Crystal; Symmetry; System; Method; Remark; Result
MgO (100) surface, no adsorbates; -; reaction Mg* + TiCl4(g) → [1 Ti in Mg's place, with 2 Cl adsorbed]* + MgCl2(g) at a top Mg atom (originally bonded to 5 O), 1.41 nm² cell; r²SCAN+rVV10; not checked against measurements; ΔE_rxn of the conversion -0.56 eV
gaseous FeCpEt(CO); -; name: carbonyl(cyclopentadienyl)(ethyl)iron; r²SCAN-D4//ωB97X-D3(BJ); "not checked against measurements; a ground state's spin is unsure"; "ionisation energy (vertical) 6.90 eV; first adiabatic ionization energy 6.80 eV"
cubic Mo; No. 229; exchange of a solute Zr atom with a neighboring Mo vacancy, 2.73 Å jump with fractional vector 0.5, 0.5, 0.5; RPBE; not checked against measurements; saddle-point energy relative to the initial state 0.76 eV
amorphous In-Ga-Zn-O (In:Ga:Zn = 2:1:2); -; "O atom (bonded to 1 In, 1 Ga and 1 Zn; 1.57 Å from the defect) at interstitial H (charge -1; as a hydroxyl; nearest metals Zn at 2.3 Å, Ga at 2.5 Å, Ga at 2.5 Å, Zn at 2.6 Å and Zn at 2.8 Å)"; r²SCAN; "not checked against measurements; a learned potential made the glass; metals trap two of the electrons, and in HSE06 such forms are almost never as stable as charge +1; without the cell's charged background, about 0.2 eV higher per unit of positive charge; with the core hole its sign may differ"; "O 1s BE shift (initial state only) vs. mean O BE of the defect-free film 0.10 eV; initial-state ΔBE(O 1s) vs. the same atom without the defect 0.16 eV"
Fd-3m Si with [Sb_Si] = 1.5×10²¹ cm⁻³ (3.12% of lattice sites); -; periodic array of neutral dopants, at the undoped r2SCAN lattice, no spin-orbit coupling; r²SCAN; not checked against measurements; free-electron count per dopant 1
stack of pseudomorphic Si0.75Ge0.25 on Si(001); -; interface 1; HISS; the same calculation in HSE06 missed its lab check; valence band offset (VBM of Si0.75Ge0.25 less that of Si) 0.28 eV
pristine NiSi(010) in the Pnma setting with b as the smallest lattice parameter; -; Cl atom (bonded to Zr, and to 2 Ni of the surface) of intact adsorbed ZrCl4, coverage 0.89 per nm²; r²SCAN ΔSCF on r²SCAN+rVV10 geometries; "its lab check passed, but had no case like this; the thin slab distorts; the surface is metastable, as it has a lower form; a bond of the surface opens"; Cl 2p3/2 binding energy (referenced to the Fermi level, calibrated to one measured line) 199.20 eV
cubic HfC; No. 225; bound H–vacancy pair, with the vacancy on the Hf site,, H next to 5 Hf, host C displaced off the lattice sites; r²SCAN; -; "nearest H–Hf separation 2.16 Å; off-centre distance of hydrogen from the closest ideal carbon site (vacated) 0.26 Å; distance from H to the nearest Hf vacancy 2.6 Å"
bare (110) face of NiAl; -; "surface Ni atom (bonded to 6 Al and 4 Ni, and to Al of the adsorbate; 0.2 Å below the adsorbate-free surface's top heavy atom; one of 2 alike) beside intact adsorbed AlEt3, coverage 1.08 per nm²"; r²SCAN ΔSCF on r²SCAN+rVV10 geometries; its lab check passed, but had no case like this; "Ni 2p3/2 binding energy (referenced to the Fermi level, calibrated to one measured line) 852.64 eV; XPS chemical shift of Ni 2p3/2 from the substrate component -0.23 eV; initial-state Ni 2p3/2 chemical shift referenced to the substrate signal -0.22 eV; Ni 2p3/2 XPS shift due to final-state effects, measured from the substrate's own peak -0.01 eV"
Cu2O(100) surface bearing 5.6 bridging OH groups per nm², representing the native oxide of copper; -; reaction RuO4 → RuO3* + O*, 1.43 nm² cell; HSE06-D3(BJ)//r²SCAN+rVV10; "not checked against measurements; its electronic state is in doubt"; energy change of reaction from isolated reactants to adsorbed products -0.58 eV
wurtzite AlN; P63mc; vacancy of Al next to a vacancy of N, charge 0; r²SCAN; such values missed their lab check, which had only other elements; "initial-state chemical shift of the Al 2p binding energy with respect to the defect-free host, averaged over 2 atoms located 2.7 Å from the center of the defect 1.06 eV; Al 2p binding energy shift relative to defect-free bulk in the initial-state approximation (single atom 2.9 Å from the defect centre) -0.39 eV; Al 2p binding energy shift relative to defect-free bulk in the initial-state approximation (single atom 3.0 Å from the defect centre) 0.72 eV; initial-state chemical shift of the Al 2p binding energy with respect to the defect-free host, averaged over 2 atoms located 3.2 Å from the center of the defect -0.65 eV; initial-state chemical shift of the Al 2p binding energy with respect to the defect-free host, averaged over 2 atoms located 3.6 Å from the center of the defect -0.65 eV; initial-state chemical shift of the Al 2p binding energy with respect to the defect-free host, averaged over 2 atoms located 3.9 Å from the center of the defect -0.76 eV"
gas-phase electron-impact dissociative ionization SnH + e⁻ → H⁺ + Sn + 2e⁻; -; -; CCSD(T)//ωB97X-D3(BJ); "not checked against measurements; an atom's spin-orbit lowering may be too small"; 0 K thermochemical threshold energy 16.12 eV
the aqueous cleavage of the Sn-O bond of Sn(OH)2F-OSn(OH)3 (a cluster model of SnO2) by OH⁻; -; 3 further explicit waters, etchant at 1 mol/L, hydrolysis; ωB97M-V/C-PCM//B3LYP-D4; "this method missed its lab check; includes the metal's uptake of water; the metal may hold too few waters; forms with a further bridge, which can be much lower, were left out"; "reactant-complex free energy at 25 °C, referenced to the free reactants -176.8 kJ/mol; Gibbs free energy of activation for Sn–O bond cleavage at 25 °C relative to the separated reactants -130.3 kJ/mol; Gibbs free energy of the product complex relative to the separated reactants at 25 °C -153.3 kJ/mol"
SiPh(OMe)3 adsorbed on amorphous Al2O3 with 7.2 OH per nm²; -; coverage 0.45 per nm², intact; rev-vdW-DF2//r²SCAN+rVV10; "not checked against measurements; one small patch, and a learned potential made the glass; the surface is metastable, as it has a lower form"; binding energy to the surface (negative if bound) -1.47 eV
dissociative attachment process e + AsOCl2 → Cl + AsOCl⁻ in the gas phase; -; -; B2GP-PLYP-D3(BJ)//ωB97X-D3(BJ); not checked against measurements; 0 K thermochemical threshold energy -0.64 eV
CH2CCH2* → CH2C* + CH2* on Cu(111); -; -; r²SCAN+rVV10//rev-vdW-DF2; not checked against measurements; reaction energy for separately adsorbed reactants and products 0.96 eV
monoclinic InGaZnO4; No. 10; (Zn_Ga + Ga_Zn) complex, Ga and Zn ordered in rows, charge 0, atom: Zn with 5 O at 1.97 to 2.44 Å, part of the defect; r²SCAN; -; "ground-state Bader charge of Zn 1.32 e; change in Zn Bader charge relative to the perfect crystal -0.01 e"
diamond-cubic Ge; No. 227; (Va_Ge + Va_Ge) complex, at the measured lattice, charge -3, spin 1/2, about C1 symmetry, nucleus: Ge with 3 Ge at 2.49 to 2.52 Å, with the most spin; DD-PBE0 on HSE06 geometries; "probably depends on the cell's size; sensitive to the k-mesh"; net spin within the atom's Voronoi cell 0.123 electrons
NiAs-type IrSn; No. 194; -; r²SCAN + SOC; not checked against measurements; "λep 0.390; a-axis transport EPC constant 0.376; transport electron-phonon coupling constant λtr along c 0.444; logarithmic average phonon frequency ω_log 9.62 meV"
orthorhombic Hf0.5Zr0.5O2 capacitor with TiN(111) electrodes and an excess of 5.6 oxygen atoms per nm²; -; "N atom (bonded to 5 Ti at 2.00 to 2.15 Å; 2.1 Å from the defect's centre; 1.1 Å into the electrode from the electrode's outer plane that the polarization points towards) (the higher in binding energy of 2 such) at a Ti vacancy (in the electrode's outer plane that the polarization points towards) in a stack"; LAK ΔSCF on r²SCAN geometries; "atoms' shifts narrowly missed their lab check; one small model of the interface; the oxide has a head-to-head domain wall"; "N 1s binding energy relative to the Fermi level, calibrated to one measured line 396.88 eV; N 1s binding energy shift with respect to the average peak position within the electrode without the defect -0.02 eV"
the reaction AlHI* → AlH* + I* on Al/Rh-terminated RhAl(110); -; -; optB88-vdW//rev-vdW-DF2; "the same calculation in rev-vdW-DF2 missed its lab check; a bond is so stretched that an adsorbate may be little more than its pieces"; activation energy (Ea) relative to the adsorbed reactant state 0.52 eV
otherwise Cl-covered Si(001)-2×1; -; reaction SbH3(g) → SbH2* + H* (dissociative adsorption) at the two atoms of one dimer (bare Si and bare Si), 2.36 nm² cell; HSE06-D3(BJ)//r²SCAN+rVV10 with a ωB97M-V cluster correction; r2SCAN+rVV10 missed its lab check on barriers; "forward barrier from the adsorbed state 0.72 eV; energy of the activated complex with the isolated reactants taken as zero -0.53 eV; reverse barrier height 2.40 eV"
the gas-phase dissociative electron attachment e⁻ + MoCp2(OMe)2 → MoCp2(OMe) + OCH3⁻; -; -; PBE0-D3(BJ)//ωB97X-D3(BJ); not checked against measurements; 0 K thermochemical threshold energy 0.82 eV
methyl-terminated amorphous SiO2 with residual OH (2.8 Si-CH3 and 1.4 OH per nm²), a model of SiOCH; -; reaction C-H* + RuO4 → C-(RuO4·H)*, 1.45 nm² cell; r²SCAN+rVV10; "not checked against measurements; one patch of a glass that a learned potential made; the slab may have a lower form"; annealed-surface reaction energy, separated reactants to adsorbed products -1.36 eV